With DFT (r2SCAN), we obtain for Ruddlesden-Popper strontium orthostannate (space group I4/mmm) (under biaxial strain of +1.6% in the (110) plane) (remark: doubtful) a hole eff. mass (directional harmonic avg.) of 1.440 m₀.
Calculations on Rb2Ge2Cl3Br3 (space group P-4m2) with DFT-PBEsol yield a hole eff. mass (directional harmonic avg.) of 0.035 m₀.
Calculations on GaSc$_{3}$O$_{6}$ (space group R3) (under 10 GPa) with DFT (LDA) yield a hole eff. mass (directional harmonic avg.) of 1.159 m₀.
Calculations on Mo3WS8 (space group Imm2) (+1% biaxial strain in the (010) plane) with DFT (LDA) yield a hole eff. mass (directional harmonic avg.) of 0.602 m₀, a total energy per atom referenced to zero strain of 3.208 meV atom⁻¹ and an avg. in-plane stress (+ = tension) of 2.971 GPa.
With optB88-vdW, we obtain for Ge8SSe7 (space group Cm) (+0.8% biaxial strain in the (001) plane) (remark: doubtful) a hole eff. mass (directional harmonic avg.) of 0.470 m₀.
With optB88-vdW, we obtain for MoW$_{3}$S$_{2}$Se$_{6}$ (space group Pm) (+1.5% [010] uniaxial strain) a hole eff. mass (directional harmonic avg.) of 0.858 m₀, a total energy per atom referenced to zero strain of 2.482 meV atom⁻¹ and a stress along the uniaxial loading direction (positive for tension) of 2.522 GPa.
Calculations on BAl3As4 (space group Amm2) with DFT-PBEsol yield a hole eff. mass (directional harmonic avg.) of 0.185 m₀.
Calculations on SnMnCl$_{6}$ (space group R3) with rev-vdW-DF2 (remark: doubtful) yield a hole eff. mass (directional harmonic avg.) of 6.551 m₀.
Calculations on Hf$_{2}$SrBaO$_{6}$ (space group P4/mmm) (under biaxial strain of +0.8% in the (110) plane) with DFT-PBE yield a hole eff. mass (directional harmonic avg.) of 1.173 m₀.
Calculations on In$_{2}$Sc$_{5}$N$_{7}$ (space group I4/mmm) ((110) biaxial strain, ε$_{∥}$ = +2%, ε$_{⊥}$ = 0) with DFT-PBE (remark: doubtful: the gap is so narrow that the bands may be inverted) yield a hole eff. mass (directional harmonic avg.) of 0.380 m₀.
With DFT-PBEsol, we obtain for ZnCdTe$_{2}$ (space group P-4m2) (under biaxial strain of +1.2% in the (110) plane) a hole eff. mass (directional harmonic avg.) of 0.148 m₀, a total energy per atom referenced to zero strain of 1.406 meV atom⁻¹ and an avg. in-plane stress (+ = tension) of 0.600 GPa.
Calculations on Al$_{3}$B$_{4}$N$_{7}$ (space group Cm) (under 4 GPa) with DFT (LDA) yield a hole eff. mass (directional harmonic avg.) of 1.143 m₀.